crystal; space group; system; functional; remark; result
3R-molybdenum disulfide; -; applied [11-20]–[0001] shear of +6.75%; PET-OMat-S+D3(BJ) (machine-learned potential); -; "energy relative to the unstrained structure 3.291 meV/atom; σ_shear 0.881 GPa"
Ge₇Si; P-4m2, tetragonal; +1% [100] uniaxial strain; PBEsol; -; "energy relative to the unstrained structure 0.852 meV/atom; uniaxial stress (tension positive) 1.246 GPa"
stannite Cu2HgSiTe4; I-42m; +2% uniaxial strain along [100], other dimensions held; PET-MAD-S 1.6 (machine-learned potential); -; "energy relative to the unstrained structure 2.417 meV/atom; uniaxial stress (tension positive) 1.377 GPa"
chalcopyrite CuBS₂; -; applied [110]–[001] shear of +2.25%; r2SCAN; -; "energy relative to the unstrained structure 1.936 meV/atom; σ_shear 1.969 GPa"
LaYScAlO₆; R3, rhombohedral; biaxial ε_∥ = +0.8%, (0001) plane; MACE-MPA-0+D3(BJ) (machine-learned potential); -; "energy relative to the unstrained structure 1.873 meV/atom; average in-plane stress (σ_xx + σ_yy)/2 (tensile > 0) 3.155 GPa"
Cd₂SeTe; P-4m2, tetragonal; under uniaxial strain of +3% in the [100] direction, other dimensions fixed; PBEsol; -; "energy relative to the unstrained structure 5.405 meV/atom; uniaxial stress (tension positive) 2.033 GPa"
lonsdaleite silicon; -; applied [0001]–[1-100] shear of +1.5%; PET-OMat-S (machine-learned potential); -; "energy relative to the unstrained structure 0.776 meV/atom; σ_shear 0.816 GPa"
TiVRh; P2/c; -1.5% biaxial strain in the (001) plane; PET-OMAD-S (machine-learned potential); -; "energy relative to the unstrained structure 5.175 meV/atom; average in-plane stress (σ_xx + σ_yy)/2 (tensile > 0) -3.908 GPa"
NaSrHgBi; F-43m, cubic; biaxial ε_∥ = -1.5%, (001) plane; r2SCAN; -; "energy relative to the unstrained structure 3.057 meV/atom; average in-plane stress (σ_xx + σ_yy)/2 (tensile > 0) -1.022 GPa"
NbV₄Rh; F-43m, cubic; +3% [001] uniaxial strain; PET-MAD-S 1.6 (machine-learned potential); -; "energy relative to the unstrained structure 3.960 meV/atom; uniaxial stress (tension positive) 3.224 GPa"
MgZn₃STe₃; Amm2, orthorhombic; +1% [100] uniaxial strain; PET-OMat-S (machine-learned potential); -; "energy relative to the unstrained structure 0.448 meV/atom; uniaxial stress (tension positive) 0.504 GPa"
niobium diphosphide (NbP₂); C2/m, monoclinic; biaxial ε_∥ = -1%, (010) plane; SG4; -; "energy relative to the unstrained structure 4.387 meV/atom; average in-plane stress (σ_xx + σ_yy)/2 (tensile > 0) -4.391 GPa"
InGaPAs; Cm; +3% uniaxial strain along [001]; LDA; -; "energy relative to the unstrained structure 6.373 meV/atom; uniaxial stress (tension positive) 2.882 GPa"
Pt₃Cu₄; R3m, rhombohedral; under biaxial strain of +2% in the (0001) plane, other dimensions fixed; MEAM (force field); -; "energy relative to the unstrained structure 14.64 meV/atom; average in-plane stress (σ_xx + σ_yy)/2 (tensile > 0) 8.111 GPa"
alpha-germanium selenide; -; under biaxial strain of +3% in the (001) plane, other dimensions fixed; r2SCAN+rVV10; -; "energy relative to the unstrained structure 9.435 meV/atom; average in-plane stress (σ_xx + σ_yy)/2 (tensile > 0) 2.039 GPa"
Sr2AlNbO6; Fm-3m; -1.5% biaxial strain in the (001) plane; r2SCAN; -; "energy relative to the unstrained structure 6.123 meV/atom; average in-plane stress (σ_xx + σ_yy)/2 (tensile > 0) -5.705 GPa"
UFeS₃; Cmcm, orthorhombic; +0.8% [001] uniaxial strain; SevenNet-l3i5 (machine-learned potential); -; "energy relative to the unstrained structure 0.373 meV/atom; uniaxial stress (tension positive) 0.871 GPa"
MnPd5As; P4/mmm; -3% biaxial strain in the (001) plane; PET-OMat-S (machine-learned potential); not the ground state; "energy relative to the unstrained structure 17.86 meV/atom; average in-plane stress (σ_xx + σ_yy)/2 (tensile > 0) -6.372 GPa"
W₃S₂Se₄; P3m1, trigonal; under uniaxial strain of +1.5% in the [11-20] direction, other dimensions fixed; PET-MAD-S 1.6+D3(BJ) (machine-learned potential); -; "energy relative to the unstrained structure 2.825 meV/atom; uniaxial stress (tension positive) 2.940 GPa"
Mo₂Ru₇Co₃; Pm, monoclinic; applied [100]–[010] shear of +4.5%; SevenNet-0 (machine-learned potential); -; "energy relative to the unstrained structure 1.846 meV/atom; σ_shear 1.154 GPa"
SrMgZnF₆; P312, trigonal; biaxial ε_∥ = +1%, (0001) plane; PET-MAD-S 1.6+D3(BJ) (machine-learned potential); -; "energy relative to the unstrained structure 0.932 meV/atom; average in-plane stress (σ_xx + σ_yy)/2 (tensile > 0) 1.084 GPa"
CoPt2Cu3; Pmmm; +1.5% biaxial strain in the (001) plane, other dimensions held; EAM (force field); -; "energy relative to the unstrained structure 6.018 meV/atom; average in-plane stress (σ_xx + σ_yy)/2 (tensile > 0) 5.046 GPa"
TaNbCo₃Al₃; P4mm, tetragonal; biaxial ε_∥ = +2%, (001) plane; MACE-MPA-0 (machine-learned potential); -; "energy relative to the unstrained structure 5.239 meV/atom; average in-plane stress (σ_xx + σ_yy)/2 (tensile > 0) 2.933 GPa"
Ni3Pt4Cu; P4/mmm; +3% uniaxial strain along [001], other dimensions held; HSE06; doubtful; "energy relative to the unstrained structure 9.554 meV/atom; uniaxial stress (tension positive) 7.090 GPa"